Simulation summary

Within r2SCAN+rVV10, Mg3W2Cl12 [P-31m, trigonal] is found to have a total magnetic moment per atom of 0.4 μB/atom. Within derived from G0W0@HSE06, Cs2Sn2O3 [R-3m, rhombohedral] (start: HSE06) is found to have a G₀W₀ quasiparticle gap opening relative to HSE06 of 0.96 eV. Within r2SCANh, HfTi2O6 [C2/m, monoclinic] is found to have a total magnetic moment per atom of 0.0 μB/atom. Within HSE06 hybrid DFT, SrCrO2 [P4/mmm, tetragonal] is found to have a computed band-gap energy of 2.0 eV.